Calculated properties

| formula | space group | case | theory | remark | result |
|---|---|---|---|---|---|
| Cu₅Si₂S₇ | P1, #1 | zinc at the silicon position, 1 in 4 | PET-OMAD-S (machine-learned potential) | - | substitution energy E_sub 0.89 eV |
| Sc₅AgSeS₇ | R3m, #160 | - | PBEsol | - | enthalpy of formation -1.71 eV/atom |
| Cu₂NiO₃ | Pmmn, #59 | - | PBEsol+DMFT | not the ground state | maximum dynamically screened moment of a d shell in the paramagnetic state 1.870 μB; instantaneous d-shell moment (maximum over sites) 1.903 μB |
| IrO₃(112̄0) surface | R3̄c, #167 | 7.2 Å film | r2SCAN | - | average nearest-neighbor distance 1.827 Å; film thickness measured between the outermost atomic centers 7.796 Å; minimum interatomic distance 1.721 Å |